DFT results

Within DFT (r2SCAN), AlZn [P4/nmm, #129] is found to have a formation energy from the elements of 0.0 eV atom⁻¹.